{"formula": "HgAlSeI", "sg": "P3m1", "xc": "BEEF-vdW", "hole effective mass m_h* harmonically averaged over directions [m_e]": 0.783}